First-principles data

Formula	Symmetry	lab value	Functional	Result
Bi1 O6 Sr2 V1	Cmc2_1	-	DFT-r2SCAN	position of the strongest Raman peak 845 cm^-1; integrated intensity of the strongest Raman line as a percentage of the total 21; Raman scattering efficiency of the most intense mode 160 ×10⁻⁹ per cm per sr; total Raman scattering efficiency 760 ×10⁻⁹ per cm per sr; ⟨ε∞⟩ 3.64
Ga1 Nb1 O4	Pnc2	-	DFT-r2SCAN	position of the strongest Raman peak 451 cm^-1; integrated intensity of the strongest Raman line as a percentage of the total 25; Raman scattering efficiency of the most intense mode 290 ×10⁻⁹ per cm per sr; total Raman scattering efficiency 1200 ×10⁻⁹ per cm per sr; ⟨ε∞⟩ 5.06
Sr4BiNTe	I4mm	-	r2SCAN+rVV10 and r2SCAN	position of the strongest Raman peak 317 cm^-1; integrated intensity of the strongest Raman line as a percentage of the total 36; Raman scattering efficiency of the most intense mode 1000 ×10⁻⁹ per cm per sr; total Raman scattering efficiency 2900 ×10⁻⁹ per cm per sr; ⟨ε∞⟩ 7.22
luzonite-type InGa3P4	P-43m	-	DFT-r2SCAN	position of the strongest Raman peak 340 cm^-1; integrated intensity of the strongest Raman line as a percentage of the total 64; Raman scattering efficiency of the most intense mode 760 ×10⁻⁹ per cm per sr; total Raman scattering efficiency 1200 ×10⁻⁹ per cm per sr; ⟨ε∞⟩ 9.54
LaTa3O9	C2/m	-	DFT-r2SCAN	position of the strongest Raman peak 59 cm^-1; integrated intensity of the strongest Raman line as a percentage of the total 26; Raman scattering efficiency of the most intense mode 330 ×10⁻⁹ per cm per sr; total Raman scattering efficiency 1300 ×10⁻⁹ per cm per sr; ⟨ε∞⟩ 4.82
CaF2-type NiSi2	-	-	DFT-r2SCAN	position of the strongest Raman peak 329 cm^-1
O3 Sr1 Zr1	Pnma	-	DFT-r2SCAN	position of the strongest Raman peak 410 cm^-1; integrated intensity of the strongest Raman line as a percentage of the total 15; Raman scattering efficiency of the most intense mode 28 ×10⁻⁹ per cm per sr; total Raman scattering efficiency 190 ×10⁻⁹ per cm per sr; ⟨ε∞⟩ 4.25
Ge3 S4 Sn1	Pm	-	r2SCAN+rVV10 and r2SCAN	position of the strongest Raman peak 213 cm^-1; integrated intensity of the strongest Raman line as a percentage of the total 15; Raman scattering efficiency of the most intense mode 6800 ×10⁻⁹ per cm per sr; total Raman scattering efficiency 47000 ×10⁻⁹ per cm per sr; ⟨ε∞⟩ 11.29
La4 O12 Ti3	R-3	-	DFT-r2SCAN	position of the strongest Raman peak 695 cm^-1; integrated intensity of the strongest Raman line as a percentage of the total 24; Raman scattering efficiency of the most intense mode 450 ×10⁻⁹ per cm per sr; total Raman scattering efficiency 1900 ×10⁻⁹ per cm per sr; ⟨ε∞⟩ 5.50
Sr3Lu4O9	R3	-	DFT-r2SCAN	position of the strongest Raman peak 367 cm^-1; integrated intensity of the strongest Raman line as a percentage of the total 15; Raman scattering efficiency of the most intense mode 22 ×10⁻⁹ per cm per sr; total Raman scattering efficiency 150 ×10⁻⁹ per cm per sr; ⟨ε∞⟩ 3.73
Mg1 Te2 Zn1	P-4m2	-	r2SCAN+rVV10 and r2SCAN	position of the strongest Raman peak 55 cm^-1; integrated intensity of the strongest Raman line as a percentage of the total 70; Raman scattering efficiency of the most intense mode 91 ×10⁻⁹ per cm per sr; total Raman scattering efficiency 130 ×10⁻⁹ per cm per sr; ⟨ε∞⟩ 6.26
O11 Sr1 Ta4	P6_322	-	DFT-r2SCAN	position of the strongest Raman peak 147 cm^-1; integrated intensity of the strongest Raman line as a percentage of the total 30; Raman scattering efficiency of the most intense mode 240 ×10⁻⁹ per cm per sr; total Raman scattering efficiency 800 ×10⁻⁹ per cm per sr; ⟨ε∞⟩ 4.77
Cu2 O2 S2 Sr2 Zn1	I4/mmm	-	DFT-r2SCAN	position of the strongest Raman peak 94 cm^-1; integrated intensity of the strongest Raman line as a percentage of the total 39; Raman scattering efficiency of the most intense mode 590 ×10⁻⁹ per cm per sr; total Raman scattering efficiency 1500 ×10⁻⁹ per cm per sr; ⟨ε∞⟩ 5.92
SrB2S4	P21/c	-	DFT-r2SCAN	position of the strongest Raman peak 397 cm^-1; integrated intensity of the strongest Raman line as a percentage of the total 17; Raman scattering efficiency of the most intense mode 110 ×10⁻⁹ per cm per sr; total Raman scattering efficiency 640 ×10⁻⁹ per cm per sr; ⟨ε∞⟩ 4.84
rutile ZnF2	P4_2/mnm	-	DFT-r2SCAN	position of the strongest Raman peak 343 cm^-1; integrated intensity of the strongest Raman line as a percentage of the total 50; Raman scattering efficiency of the most intense mode 7.1 ×10⁻⁹ per cm per sr; total Raman scattering efficiency 14 ×10⁻⁹ per cm per sr; ⟨ε∞⟩ 2.42
Cu1 La3 S7 Si1	P6_3	-	DFT-r2SCAN	position of the strongest Raman peak 395 cm^-1; integrated intensity of the strongest Raman line as a percentage of the total 22; Raman scattering efficiency of the most intense mode 320 ×10⁻⁹ per cm per sr; total Raman scattering efficiency 1500 ×10⁻⁹ per cm per sr; ⟨ε∞⟩ 6.49
Ge1 O6 Sc2 Zn1	R3	-	DFT-r2SCAN	position of the strongest Raman peak 533 cm^-1; integrated intensity of the strongest Raman line as a percentage of the total 12; Raman scattering efficiency of the most intense mode 39 ×10⁻⁹ per cm per sr; total Raman scattering efficiency 330 ×10⁻⁹ per cm per sr; ⟨ε∞⟩ 4.28
kappa-Ga2O3	-	Ga2O3 (β, C2/m): electronic permittivity 3.57	DFT-r2SCAN	position of the strongest Raman peak 413 cm^-1; integrated intensity of the strongest Raman line as a percentage of the total 8; Raman scattering efficiency of the most intense mode 7.0 ×10⁻⁹ per cm per sr; total Raman scattering efficiency 93 ×10⁻⁹ per cm per sr; ⟨ε∞⟩ 3.88
Ca1 O2	Pna2_1	-	DFT-r2SCAN	position of the strongest Raman peak 888 cm^-1; integrated intensity of the strongest Raman line as a percentage of the total 32; Raman scattering efficiency of the most intense mode 230 ×10⁻⁹ per cm per sr; total Raman scattering efficiency 710 ×10⁻⁹ per cm per sr; ⟨ε∞⟩ 3.21
Ag1 C6 F5	Cmcm	-	r2SCAN+rVV10 and r2SCAN	position of the strongest Raman peak 109 cm^-1; integrated intensity of the strongest Raman line as a percentage of the total 18; Raman scattering efficiency of the most intense mode 120 ×10⁻⁹ per cm per sr; total Raman scattering efficiency 680 ×10⁻⁹ per cm per sr; ⟨ε∞⟩ 3.03
Ba2 Mo1 O5	I4mm	-	DFT-r2SCAN	position of the strongest Raman peak 332 cm^-1; integrated intensity of the strongest Raman line as a percentage of the total 28; Raman scattering efficiency of the most intense mode 230 ×10⁻⁹ per cm per sr; total Raman scattering efficiency 820 ×10⁻⁹ per cm per sr; ⟨ε∞⟩ 3.43
4H-SnSe2	P63mc	SnSe2 (P-3m1): electronic permittivity 10.7 (in the basal plane, infrared reflectivity)	r2SCAN+rVV10 and r2SCAN	position of the strongest Raman peak 188 cm^-1; integrated intensity of the strongest Raman line as a percentage of the total 98; Raman scattering efficiency of the most intense mode 25000 ×10⁻⁹ per cm per sr; total Raman scattering efficiency 25000 ×10⁻⁹ per cm per sr; ⟨ε∞⟩ 9.15
α-ZrNI	-	-	r2SCAN+rVV10 and r2SCAN	position of the strongest Raman peak 113 cm^-1; integrated intensity of the strongest Raman line as a percentage of the total 39; Raman scattering efficiency of the most intense mode 920 ×10⁻⁹ per cm per sr; total Raman scattering efficiency 2300 ×10⁻⁹ per cm per sr; ⟨ε∞⟩ 5.96
Ag1 Al2 Au1 Te4	I-42m	-	r2SCAN+rVV10 and r2SCAN	position of the strongest Raman peak 145 cm^-1; integrated intensity of the strongest Raman line as a percentage of the total 59; Raman scattering efficiency of the most intense mode 4200 ×10⁻⁹ per cm per sr; total Raman scattering efficiency 7200 ×10⁻⁹ per cm per sr; ⟨ε∞⟩ 8.89
Ca(N3)2	Fddd	-	DFT-r2SCAN	position of the strongest Raman peak 166 cm^-1; integrated intensity of the strongest Raman line as a percentage of the total 42; Raman scattering efficiency of the most intense mode 500 ×10⁻⁹ per cm per sr; total Raman scattering efficiency 1200 ×10⁻⁹ per cm per sr; ⟨ε∞⟩ 3.01
La3BiO3	C2/m	-	DFT-r2SCAN	position of the strongest Raman peak 258 cm^-1; integrated intensity of the strongest Raman line as a percentage of the total 32; Raman scattering efficiency of the most intense mode 10000 ×10⁻⁹ per cm per sr; total Raman scattering efficiency 32000 ×10⁻⁹ per cm per sr; ⟨ε∞⟩ 8.93
C1 N1 Na1 O1	R3m	-	DFT-r2SCAN	position of the strongest Raman peak 123 cm^-1; integrated intensity of the strongest Raman line as a percentage of the total 72; Raman scattering efficiency of the most intense mode 170 ×10⁻⁹ per cm per sr; total Raman scattering efficiency 230 ×10⁻⁹ per cm per sr; ⟨ε∞⟩ 2.14
Mo1 S1 Te1	R3m	-	r2SCAN+rVV10 and r2SCAN	position of the strongest Raman peak 236 cm^-1; integrated intensity of the strongest Raman line as a percentage of the total 82; Raman scattering efficiency of the most intense mode 12000 ×10⁻⁹ per cm per sr; total Raman scattering efficiency 15000 ×10⁻⁹ per cm per sr; ⟨ε∞⟩ 14.72
Ag1 Ba3 O6 Sb1	R-3c	-	DFT-r2SCAN	position of the strongest Raman peak 605 cm^-1; integrated intensity of the strongest Raman line as a percentage of the total 42; Raman scattering efficiency of the most intense mode 110 ×10⁻⁹ per cm per sr; total Raman scattering efficiency 260 ×10⁻⁹ per cm per sr; ⟨ε∞⟩ 4.03
Ag2GeTeO6	R3	-	DFT-r2SCAN	position of the strongest Raman peak 682 cm^-1; integrated intensity of the strongest Raman line as a percentage of the total 67; Raman scattering efficiency of the most intense mode 1600 ×10⁻⁹ per cm per sr; total Raman scattering efficiency 2400 ×10⁻⁹ per cm per sr; ⟨ε∞⟩ 4.38
Cr1 O3	Ama2	-	r2SCAN+rVV10 and r2SCAN	position of the strongest Raman peak 1068 cm^-1; integrated intensity of the strongest Raman line as a percentage of the total 26; Raman scattering efficiency of the most intense mode 590 ×10⁻⁹ per cm per sr; total Raman scattering efficiency 2300 ×10⁻⁹ per cm per sr; ⟨ε∞⟩ 4.04
gamma-CuBr	-	electronic permittivity 4.4	DFT-r2SCAN	position of the strongest Raman peak 132 cm^-1; integrated intensity of the strongest Raman line as a percentage of the total 100; Raman scattering efficiency of the most intense mode 1400 ×10⁻⁹ per cm per sr; total Raman scattering efficiency 1400 ×10⁻⁹ per cm per sr; ⟨ε∞⟩ 5.08